First-principles data

ωB97X-D3(BJ) gives the gas-phase abstraction In(CH3)3 + F → In(CH2)(CH3)2 + HF a Hirshfeld charge of In in the first product of 0.58 e, a r_F–H (new bond in product 2) of 0.93 Å, a Mayer bond order of the new F-H bond in the second product of 0.97 and a Hirshfeld charge of the fluorine atom in the second product of -0.22 e.